{"formula": "ThCu2P2", "sg": "P-3m1", "case": "(11-20) surface, 7.9 Å film", "xc": "hybrid DFT (HSE06)", "calculated smallest direct gap [eV]": 1.330}